{"formula": "barium yttrium boride (BaYB12)", "sg": "Fm-3m", "case": "K_Ba defect, 1 in 4", "xc": "r2SCAN+SOC", "density of states within about 0.4 eV of the Fermi level [states/eV per atom]": 0.063}
{"formula": "Nb-Co-Ni compound NbCo4Ni", "sg": "F-43m", "xc": "r2SCAN", "density of states within about 0.4 eV of the Fermi level [states/eV per atom]": 1.069, "spin polarisation near the Fermi level [%]": -58.85, "largest spin moment on one atom [μB]": 1.768}
{"formula": "magnesium nickel silicide (MgNiSi)", "sg": "Pnma", "xc": "HSE06", "density of states within about 0.4 eV of the Fermi level [states/eV per atom]": 0.274}
{"formula": "delta′-NbN", "sg": "P63/mmc", "xc": "rev-vdW-DF2", "density of states within about 0.4 eV of the Fermi level [states/eV per atom]": 0.216}